## MgZn2Se3 in P-4m2, tetragonal
GW (G0W0@r²SCAN) results
calculated E_gap: 3.05 eV

## CuAuZnPbSe4 in I-4, tetragonal
DFT-HSE06 results
ΔE_f: -0.33 eV/atom

## In2Ga2N3Sb in Amm2
DFT-HSE06 results
lowest optical phonon frequency at Γ (imaginary shown as negative): 62.47 1/cm

## Rb2RuClBr5 in I4mm, tetragonal, on the lattice of Cs2RuClBr5
PET-OMat-S (machine-learned potential) results
remark: without LO-TO splitting
highest phonon wavenumber at q = 0 (without LO–TO splitting): 282 1/cm

## rock-salt MgSe in Fm-3m, cubic, -3% uniaxial strain along [111], other dimensions held
DFT (LDA) results
remark: without LO-TO splitting
highest phonon wavenumber at q = 0 (without LO–TO splitting): 218 1/cm

## ZrWS2Te2 in P3m1, trigonal, at 6 GPa
DFT-r2SCAN results
D(E) averaged from about 0.2 eV below to about 0.2 eV above E_F: 0.392 states/eV per atom

## zinc-blende ZnTe, +4.5% shear strain between [001] and [110]
optB88-vdW results
calculated direct gap E_g,dir: 0.812 eV
experiment: unstrained ZnTe (zinc blende, F-43m): band gap 2.25 eV

## RuPdNi2 in P4/mmm, tetragonal, on the lattice of MnPdNi2
DFT-r2SCAN results
remark: doubtful: the cells may be in different spin or electronic states, so their differences needn't come from the stated change
D(E) averaged from about 0.2 eV below to about 0.2 eV above E_F: 0.987 states/eV per atom
Fermi-surface average of v_F: 3.029 10⁵ m/s